DFT results

With PBE0-D3(BJ)/SMD//B3LYP-D4 with no outer waters, we obtain for the aqueous-phase ligand substitution [Cu(H$_2$O)$_6$]²⁺ + CO$_3$²⁻ → [Cu(CO$_3$)(H$_2$O)$_4$] + 2 H$_2$O (ligand, in any protonation state: carbonate) (remark: the same calculation in ωB97M-V/SMD missed its lab check; the method's mean absolute error on like measurements is 8.8 log units) a log10 K$_{assoc}$ at T = 25 °C of 23.4.
Calculations on [Al(H$_2$O)$_6$]³⁺(aq) + NCS⁻(aq) ⇌ [Al(NCS)(H$_2$O)$_5$]²⁺(aq) + H$_2$O (ligand, in any protonation state: thiocyanate) with ωB97M-V/SMD//B3LYP-D4 with no outer waters (remark: this method missed its lab check; the method's mean absolute error on like measurements is 8.1 log units) yield a log10 K$_{assoc}$ at T = 25 °C of 7.3 and a standard Gibbs free energy of reaction at 25 °C of -41.6 kJ mol⁻¹.
With PBE0-D3(BJ)/SMD//B3LYP-D4 with 12 explicit outer waters, we obtain for the ligand substitution [Cu(H$_2$O)$_6$]²⁺ + C$_7$H$_5$O$_2$⁻ ⇄ [Cu(C$_7$H$_5$O$_2$)(H$_2$O)$_5$]⁺ + H$_2$O in aqueous medium (ligand, in any protonation state: benzoate) (remark: the same calculation in ωB97M-V/SMD missed its lab check; the method's mean absolute error on like measurements is 2.2 log units) a log10 K$_{assoc}$ at T = 25 °C of 6.9.
Calculations on the aqueous-phase ligand substitution [Zn(H$_2$O)$_6$]²⁺ + C$_3$H$_3$N$_2$⁻ → [Zn(C$_3$H$_4$N$_2$)(OH)(H$_2$O)$_3$]⁺ + 2 H$_2$O (ligand, in any protonation state: imidazole) with ωB97M-V/SMD//B3LYP-D4 with no outer waters (remark: this method missed its lab check; the method's mean absolute error on like measurements is 8.1 log units) yield a log10 K$_{assoc}$ at T = 25 °C of 13.5 and a standard Gibbs free energy of reaction at 25 °C of -76.8 kJ mol⁻¹.
Calculations on the ligand substitution [Zn(H$_2$O)$_6$]²⁺ + C$_4$H$_4$NO$_2$⁻ ⇄ [Zn(C$_4$H$_4$NO$_2$)(H$_2$O)$_5$]⁺ + H$_2$O in aqueous medium (ligand, in any protonation state: succinimidate) with ωB97M-V/C-PCM//B3LYP-D4 with no outer waters (remark: the same calculation in ωB97M-V/SMD missed its lab check) yield a log10 K$_{assoc}$ at T = 25 °C of 14.8.
Calculations on the reaction [Bi(H$_2$O)$_8$]³⁺ + C$_3$H$_3$N$_2$⁻ ⇌ [Bi(C$_3$H$_4$N$_2$)(OH)(H$_2$O)$_5$]²⁺ + 2 H$_2$O in aqueous solution (ligand, in any protonation state: imidazole) with ωB97M-V/SMD//B3LYP-D4 with 12 explicit outer waters plus a DLPNO-CCSD(T) correction found without them (remark: the same calculation in ωB97M-V/SMD missed its lab check; the method's mean absolute error on like measurements is 2.3 log units) yield a log10 K$_{assoc}$ at T = 25 °C of 19.3.
Calculations on the aqueous equilibrium [Al(SO4)(H2O)5]⁺ + SO4²⁻ ⇌ [Al(SO4)2(H2O)4]⁻ + H2O (ligand, in any protonation state: sulfate) with LC-ωPBE-D3(BJ)/SMD//B3LYP-D4 with no outer waters (remark: the same calculation in ωB97M-V/SMD missed its lab check; the method's mean absolute error on like measurements is 8.8 log units) yield a log10 K$_{assoc}$ at T = 25 °C of 13.5.
Calculations on the aqueous complexation reaction [Ru(C$_3$H$_4$N$_2$)(H$_2$O)$_5$]3+ + C$_3$H$_4$N$_2$ = [Ru(C$_3$H$_4$N$_2$)$_2$(H$_2$O)$_4$]3+ + H$_2$O (ligand, in any protonation state: imidazole) with ωB97M-V/SMD//B3LYP-D4 with 12 explicit outer waters (remark: this method missed its lab check; the method's mean absolute error on like measurements is 1.8 log units) yield a log10 K$_{assoc}$ at T = 25 °C of 9.6 and a standard Gibbs free energy of reaction at 25 °C of -54.5 kJ mol⁻¹.
Calculations on the aqueous equilibrium [Al(H2O)6]³⁺ + C10H12N2O8⁴⁻ ⇌ [Al(C10H12N2O8)]⁻ + 6 H2O (ligand, in any protonation state: ethylenediaminetetraacetate) with PBE0-D3(BJ)/SMD//B3LYP-D4 with no outer waters (remark: the same calculation in ωB97M-V/SMD missed its lab check; the method's mean absolute error on like measurements is 8.8 log units) yield a log10 K$_{assoc}$ at T = 25 °C of 67.2.
Calculations on the ligand substitution [Co(H$_2$O)$_6$]²⁺ + CHN$_4$⁻ ⇄ [Co(CHN$_4$)(H$_2$O)$_5$]⁺ + H$_2$O in aqueous medium (ligand, in any protonation state: tetrazolate) with PBE0-D3(BJ)/SMD//B3LYP-D4 with 12 explicit outer waters (remark: the same calculation in ωB97M-V/SMD missed its lab check; the method's mean absolute error on like measurements is 2.2 log units) yield a log10 K$_{assoc}$ at T = 25 °C of 4.8.
Calculations on the aqueous equilibrium [Au(H2O)2]⁺ + S2O3²⁻ ⇌ [Au(S2O3)(H2O)]⁻ + H2O (ligand, in any protonation state: thiosulfate) with r2SCAN-D4/SMD//B3LYP-D4 with no outer waters (remark: the same calculation in ωB97M-V/SMD missed its lab check; the method's mean absolute error on like measurements is 8.8 log units) yield a log10 K$_{assoc}$ at T = 25 °C of 29.4.
Calculations on the aqueous complexation reaction [Ru(NH$_2$OH)$_2$(H$_2$O)$_4$]3+ + NH$_2$OH = [Ru(NH$_2$OH)$_3$(H$_2$O)$_3$]3+ + H$_2$O (ligand, in any protonation state: hydroxylamine) with ωB97M-V/C-PCM//B3LYP-D4 with no outer waters (remark: the same calculation in ωB97M-V/SMD missed its lab check) yield a log10 K$_{assoc}$ at T = 25 °C of 8.4.
With PBE0-D3(BJ)/SMD//B3LYP-D4 with no outer waters, we obtain for the aqueous complexation reaction [Al(H$_2$O)$_6$]³⁺ + F⁻ = [AlF(H$_2$O)$_5$]²⁺ + H$_2$O (remark: the same calculation in ωB97M-V/SMD missed its lab check; the method's mean absolute error on like measurements is 8.8 log units) a log10 K$_{assoc}$ at T = 25 °C of 25.7.
Calculations on [Ru(H$_2$O)$_6$]³⁺(aq) + C$_3$H$_3$N$_2$⁻(aq) ⇌ [Ru(C$_3$H$_4$N$_2$)(OH)(H$_2$O)$_4$]²⁺(aq) + H$_2$O (ligand, in any protonation state: imidazole) with PBE0-D3(BJ)/SMD//B3LYP-D4 with no outer waters (remark: the same calculation in ωB97M-V/SMD missed its lab check; the method's mean absolute error on like measurements is 8.8 log units) yield a log10 K$_{assoc}$ at T = 25 °C of 37.5.
Calculations on the displacement of 2 H$_2$O from [Ge(H$_2$O)$_4$]²⁺ by Cl⁻ to yield [GeCl(H$_2$O)$_2$]⁺ in water with LC-ωPBE-D3(BJ)/SMD//B3LYP-D4 with no outer waters (remark: the same calculation in ωB97M-V/SMD missed its lab check; the method's mean absolute error on like measurements is 8.8 log units) yield a log10 K$_{assoc}$ at T = 25 °C of 16.2.
Calculations on the aqueous equilibrium [VF(H2O)5]²⁺ + F⁻ ⇌ [VF2(H2O)4]⁺ + H2O with r2SCAN-D4/SMD//B3LYP-D4 with 12 explicit outer waters (remark: the same calculation in ωB97M-V/SMD missed its lab check; the method's mean absolute error on like measurements is 1.9 log units) yield a log10 K$_{assoc}$ at T = 25 °C of 6.0.
Calculations on the aqueous-phase ligand substitution [Co(H$_2$O)$_6$]²⁺ + C$_5$H$_8$NO$_2$⁻ → [Co(C$_5$H$_8$NO$_2$)(H$_2$O)$_4$]⁺ + 2 H$_2$O (ligand, in any protonation state: L-prolinate) with LC-ωPBE-D3(BJ)/SMD//B3LYP-D4 with no outer waters (remark: the same calculation in ωB97M-V/SMD missed its lab check; the method's mean absolute error on like measurements is 8.8 log units) yield a log10 K$_{assoc}$ at T = 25 °C of 14.5.
With ωB97M-V/C-PCM//B3LYP-D4 with no outer waters, we obtain for the aqueous equilibrium [Ce(H2O)8]³⁺ + HPO4²⁻ ⇌ [Ce(HPO4)(H2O)8]⁺ (ligand, in any protonation state: phosphate) (remark: the same calculation in ωB97M-V/SMD missed its lab check) a log10 K$_{assoc}$ at T = 25 °C of 28.9.
Calculations on the reaction [Zn(HO$_2$)(H$_2$O)$_5$]⁺ + HO$_2$⁻ ⇌ [Zn(HO$_2$)$_2$(H$_2$O)$_3$] + 2 H$_2$O in aqueous solution (ligand, in any protonation state: peroxide) with r2SCAN-D4/SMD//B3LYP-D4 with 12 explicit outer waters (remark: the same calculation in ωB97M-V/SMD missed its lab check; the method's mean absolute error on like measurements is 1.9 log units) yield a log10 K$_{assoc}$ at T = 25 °C of 1.7.
With PBE0-D3(BJ)/SMD//B3LYP-D4 with 12 explicit outer waters, we obtain for NH$_3$ binding to [Sr(H$_2$O)$_9$]²⁺ in water (giving [Sr(NH$_3$)(H$_2$O)$_8$]²⁺ + H$_2$O) (remark: the same calculation in ωB97M-V/SMD missed its lab check; the method's mean absolute error on like measurements is 2.2 log units) a log10 K$_{assoc}$ at T = 25 °C of 2.1.
With DLPNO-CCSD(T)/CBS//B3LYP-D4 plus ωB97M-V/SMD solvation with no outer waters, we obtain for the aqueous-phase ligand substitution [Pt(H$_2$O)$_4$]²⁺ + C$_2$H$_4$NO$_2$⁻ → [Pt(C$_2$H$_4$NO$_2$)(H$_2$O)$_2$]⁺ + 2 H$_2$O (ligand, in any protonation state: glycinate) (remark: the same calculation in ωB97M-V/SMD missed its lab check; the method's mean absolute error on like measurements is 9.5 log units) a log10 K$_{assoc}$ at T = 25 °C of 34.0.
With PBE0-D3(BJ)/SMD//B3LYP-D4 with no outer waters, we obtain for the ligand substitution [Mn(H$_2$O)$_6$]²⁺ + C$_3$H$_3$N$_2$⁻ ⇄ [Mn(C$_3$H$_4$N$_2$)(OH)(H$_2$O)$_4$]⁺ + H$_2$O in aqueous medium (ligand, in any protonation state: pyrazole) (remark: the same calculation in ωB97M-V/SMD missed its lab check; the method's mean absolute error on like measurements is 8.8 log units) a log10 K$_{assoc}$ at T = 25 °C of 11.7.
Calculations on the aqueous equilibrium [Pb(HO2)(H2O2)(OH)] + HO2⁻ ⇌ [Pb(HO2)3]⁻ + H2O (ligand, in any protonation state: peroxide) with r2SCAN-D4/SMD//B3LYP-D4 with no outer waters (remark: the same calculation in ωB97M-V/SMD missed its lab check; the method's mean absolute error on like measurements is 8.8 log units) yield a log10 K$_{assoc}$ at T = 25 °C of 12.8.
With PBE0-D3(BJ)/SMD//B3LYP-D4 with no outer waters, we obtain for the aqueous equilibrium [Fe(H2O)6]³⁺ + C6H4O2²⁻ ⇌ [Fe(C6H4O2)(H2O)4]⁺ + 2 H2O (ligand, in any protonation state: catecholate) (remark: the same calculation in ωB97M-V/SMD missed its lab check; the method's mean absolute error on like measurements is 8.8 log units; a ligand is largely a radical, so the oxidation state is only formal) a log10 K$_{assoc}$ at T = 25 °C of 52.5.
With ωB97M-V/SMD//B3LYP-D4 with no outer waters, we obtain for the aqueous equilibrium [Zn(C2H4NO2)(H2O)4]⁺ + C2H4NO2⁻ ⇌ [Zn(C2H4NO2)2(H2O)2] + 2 H2O (ligand, in any protonation state: glycinate) (remark: this method missed its lab check; the method's mean absolute error on like measurements is 8.1 log units) a log10 K$_{assoc}$ at T = 25 °C of 11.0 and a standard Gibbs free energy of reaction at 25 °C of -63.0 kJ mol⁻¹.
Calculations on the reaction [ZnF$_2$(H$_2$O)$_4$] + F⁻ ⇌ [ZnF$_3$(H$_2$O)$_2$]⁻ + 2 H$_2$O in aqueous solution with ωB97M-V/SMD//B3LYP-D4 with 12 explicit outer waters (remark: this method missed its lab check; the method's mean absolute error on like measurements is 1.8 log units) yield a log10 K$_{assoc}$ at T = 25 °C of -1.3 and a standard Gibbs free energy of reaction at 25 °C of 7.3 kJ mol⁻¹.
Calculations on the aqueous equilibrium [Zn(H2O)6]²⁺ + C6H4N3⁻ ⇌ [Zn(C6H4N3)(H2O)5]⁺ + H2O (ligand, in any protonation state: benzotriazole) with r2SCAN-D4/SMD//B3LYP-D4 with 12 explicit outer waters (remark: the same calculation in ωB97M-V/SMD missed its lab check; the method's mean absolute error on like measurements is 1.9 log units) yield a log10 K$_{assoc}$ at T = 25 °C of 3.9.
Calculations on the aqueous equilibrium [Hg(H2O)6]²⁺ + C2H7NO ⇌ [Hg(C2H7NO)(H2O)3]²⁺ + 3 H2O (ligand, in any protonation state: ethanolamine) with LC-ωPBE-D3(BJ)/SMD//B3LYP-D4 with no outer waters (remark: the same calculation in ωB97M-V/SMD missed its lab check; the method's mean absolute error on like measurements is 8.8 log units) yield a log10 K$_{assoc}$ at T = 25 °C of 12.9.
With r2SCAN-D4/SMD//B3LYP-D4 with 12 explicit outer waters, we obtain for the aqueous-phase ligand substitution [Zn(H$_2$O)$_6$]²⁺ + C$_3$H$_6$NO$_2$⁻ → [Zn(C$_3$H$_6$NO$_2$)(H$_2$O)$_4$]⁺ + 2 H$_2$O (ligand, in any protonation state: β-alaninate) (remark: the same calculation in ωB97M-V/SMD missed its lab check; the method's mean absolute error on like measurements is 1.9 log units) a log10 K$_{assoc}$ at T = 25 °C of 5.4.
Calculations on the aqueous equilibrium [SnCl3(H2O)3]⁺ + Cl⁻ ⇌ [SnCl4(H2O)2] + H2O with PBE0-D3(BJ)/SMD//B3LYP-D4 with no outer waters (remark: the same calculation in ωB97M-V/SMD missed its lab check; the method's mean absolute error on like measurements is 8.8 log units) yield a log10 K$_{assoc}$ at T = 25 °C of 14.2.
With ωB97M-V/SMD//B3LYP-D4 with no outer waters, we obtain for the aqueous equilibrium [Co(C2H3N3)(H2O)5]²⁺ + C2H3N3 ⇌ [Co(C2H3N3)2(H2O)4]²⁺ + H2O (ligand, in any protonation state: 1,2,4-triazole) (remark: this method missed its lab check; the method's mean absolute error on like measurements is 8.1 log units) a log10 K$_{assoc}$ at T = 25 °C of -0.6 and a standard Gibbs free energy of reaction at 25 °C of 3.6 kJ mol⁻¹.
With r2SCAN-D4/SMD//B3LYP-D4 with 12 explicit outer waters, we obtain for [Cr(H$_2$O)$_6$]³⁺(aq) + HO$_2$⁻(aq) ⇌ [Cr(HO$_2$)(H$_2$O)$_5$]²⁺(aq) + H$_2$O (ligand, in any protonation state: peroxide) (remark: the same calculation in ωB97M-V/SMD missed its lab check; the method's mean absolute error on like measurements is 1.9 log units) a log10 K$_{assoc}$ at T = 25 °C of 7.7.